Calculated properties

- CaTl2I4 (C2/m), (1 0 0) face, 6.5 Å slab: SevenNet-l3i5 (machine-learned potential) surface energy 0.04 J/m2
- Ta8Cr (I4/mmm), neutral Ta vacancy (8-fold site), 27-atom cell, Ta-rich: r2SCAN formation energy 2.93 eV
- Ni3Pt4In (Pmmm): r2SCAN net magnetic moment 0.44 μB/atom
- Sc8AgGa2 (C2/m), (110) surface, 8.9 Å film: PET-OMAD-S (machine-learned potential) surface energy 1.34 J/m2
- W3SeS4Te (Cm): r2SCAN+D3(BJ) volume 19.8 Å³/atom
- Y2PdAg (P4/mmm), neutral Pd-site vacancy (VPd), calculated in a cell of 32 atoms: r2SCAN density of states within about 0.4 eV of the Fermi level 0.695 states/eV per atom
- cubic perovskite barium stannate, Ga incorporated on the Sn sublattice (GaSn), 1/8 substitution: r2SCAN (remark: doubtful) net spin moment of the cell 0.331 μB, largest spin moment on one atom 0.032 μB
- ordered Cd0.8Zn0.2Te (I-4), Se incorporated on the Te sublattice (SeTe) (next to 3 Cd and 1 Zn), 1/15 substitution: r2SCAN lattice constant a 10.17 Å, lattice constant c 6.443 Å, mean distance from the doped site to its 4 nearest neighbours 2.642 Å, change in volume per atom -1.340 %
- BaCa4Zn (P4/mmm), neutral H interstitial, 24-atom cell, from the pure elements: HSE06 (remark: doubtful: it includes the strain energy of another functional's geometry) formation energy -0.78 eV
- AuIn, (001) film, about 13 Å thick: LDA (remark: doubtful) density of states within about 0.2 eV of the Fermi level 0.365 states/eV per atom
- Y8CTe3S3 (R-3m), neutral Te-site vacancy (VTe), 30-site supercell, all Δμ = 0 relative to the elemental phases: PBEsol formation energy 3.39 eV
- Na2BeGeSe4 (I-4), neutral antisite Se on the Na sublattice (SeNa) (site 2 of 2), calculated in a cell of 32 atoms: r2SCAN+rVV10 (remark: doubtful) net spin moment of the cell 1 μB, largest spin moment on one atom 0.411 μB